DFT results

[RPBE//rev-vdW-DF2] Ir(C2H4)2(acac) adsorbate on Ir(211) in the presence of 5.5 pre-adsorbed H atoms per nm², 1.82 nm² cell, acac: acetylacetonate (remark: the same calculation in rev-vdW-DF2 missed its lab check on clean surfaces): energy of adsorption (negative = exothermic) = 0.55 eV
[HSE06-D3//r2SCAN+rVV10] WCl5 on α-cristobalite SiO2 (101) with 4.9 CH3 groups bonded to Si per square nanometre, 0.61 intact molecules per nm² (remark: not checked against measurements; at best metastable, as a reacted form is lower in r2SCAN+rVV10): adsorption energy, defined as E(adsorbate/surface) − E(surface) − E(free adsorbate) = -0.53 eV
[rev-vdW-DF2] CO on the unpassivated, W-terminated (0001) surface of WC, 1.14 intact molecules per nm² (remark: the same calculation in r2SCAN+rVV10 missed its lab check): adsorption energy, defined as E(adsorbate/surface) − E(surface) − E(free adsorbate) = -1.86 eV
[RPBE//rev-vdW-DF2] PtCl2(CO)2 adsorbed on Si-terminated PtSi(011) (axes b < a < c) with 5.7 I per nm² adsorbed beforehand, surface cell area 1.58 nm² (remark: the same calculation in rev-vdW-DF2 missed its lab check on clean surfaces; the surface itself rearranges; it may split as it lands): energy of adsorption (negative = exothermic) = 0.20 eV
[rev-vdW-DF2] O2 adsorbed on Al-terminated NiAl(100) (remark: this method missed its lab check; some starts fell apart, so it may be short-lived): energy of adsorption (negative = exothermic) = -3.91 eV, formation energy relative to H2O(g) and H2(g) = 0.94 eV
[rev-vdW-DF2] Rh(acac)(cod) adsorbed on Rh(211) precovered with 11.2 H per nm², 1.78 nm² cell, acac: acetylacetonate, cod: 1,5-cyclooctadiene (remark: this method missed its lab check on clean surfaces): energy of adsorption (negative = exothermic) = -2.23 eV, change in adsorption energy relative to the clean surface (positive = weaker binding) = 1.28 eV
[rev-vdW-DF2//r2SCAN+rVV10] TiI4(ads) on bare monoclinic-phase HfO2(-111), 0.76 intact molecules per nm² (remark: not checked against measurements; at best metastable, as a reacted form is lower in r2SCAN+rVV10): adsorption energy, defined as E(adsorbate/surface) − E(surface) − E(free adsorbate) = -2.67 eV
[optB88-vdW//rev-vdW-DF2] SiH3Cl adsorbed on Si-terminated CoSi2(111) precovered with 2.7 Me-amd per nm², 1.49 nm² cell, Me-amd: N,N'-dimethylacetamidinate (remark: the same calculation in rev-vdW-DF2 missed its lab check on clean surfaces; the layer has a lower arrangement that the search missed): energy of adsorption (negative = exothermic) = -0.66 eV